crystal & functional & remark & reaction threshold energy from thermochemistry at 0 K [eV] \\
\hline
gas-phase dissociative electron attachment e⁻ + Ti(NMe2)3(OSiH3) → Ti(NMe2)3⁻ + SiH3O & B2GP-PLYP-D3(BJ)//ωB97X-D3(BJ) & not checked against measurements; a ground state's spin is unsure & 5.72 \\